First-principles data

crystal	space group	system	functional	D(E) averaged from about 0.4 eV below to about 0.4 eV above E_F [states/eV per atom]
Ti2NbMoN4	No. 164	W substituting for Mo, 1 in 4	DFT-PBEsol	0.566
AuCuSn2	R3	-	r2SCAN+rVV10	0.318